First-principles data

SnGe5C2 (space group Cmm2, #35), pressure: 2 GPa; r²SCAN; electronic density of states near the Fermi level (within about 0.2 eV): 0.115 states/eV per atom
La2MnCoSi6 (space group Amm2, #38), -2.25% equibiaxial strain in (001); r²SCAN+SOC; mean atomic volume: 17 A^3/atom
SrCuIn (space group C2/m, #12); PBEsol (remark: without LO-TO splitting); maximum zone-center phonon frequency (no LO-TO splitting): 158 1/cm
PtNiGeSi (space group Pmm2, #25); HSEsol (remark: without LO-TO splitting); maximum zone-center phonon frequency (no LO-TO splitting): 414 1/cm
Sn2GeSi7 (space group Imm2, #44); PET-OMat-S (machine-learned potential); ΔHf: 0.1 eV atom⁻¹
KBaYWO6 (space group F-43m, #216); PBEsol; ΔHf: -2.9 eV atom⁻¹
Pd2PtAu (space group P4/mmm, #123); PET-OMat-S (machine-learned potential) (remark: without LO-TO splitting); maximum zone-center phonon frequency (no LO-TO splitting): 186 1/cm
ScSeF (space group Cmcm, #63); B1WC; calculated Eg: 2.3 eV
In2Ga2P3Bi (space group Cmm2, #35); PBEsol (remark: without LO-TO splitting); maximum zone-center phonon frequency (no LO-TO splitting): 311 1/cm
Co7Al (space group Fm-3m), +1.5% uniaxial strain along [001], other dimensions held; LDA; calculated Eg: 0.0 eV
SnWS2Te2 (space group P3m1, #156); rVV10; lowest Γ-point phonon frequency excluding acoustic modes (imaginary reported as negative): 13.79 1/cm
ScGa2AlN4 (space group I-4, #82); GAM; electron effective mass m*: 0.47 m₀
TiNH (space group F-43m, #216), lattice parameters set to ZrNH values; PBEsol+U; lowest Γ-point phonon frequency excluding acoustic modes (imaginary reported as negative): -157.2 1/cm
Ta6As5P (space group P-62m, #189); HSE06 (remark: without LO-TO splitting); maximum zone-center phonon frequency (no LO-TO splitting): 362 1/cm
CsKNa2Te2 (space group P4mm, #99); r²SCAN; ΔHf: -1.2 eV atom⁻¹
ZnSnSeO6 (space group P312, #149), lattice parameters set to CdSnSeO6 values; HSE06; calculated min. direct gap: 2.695 eV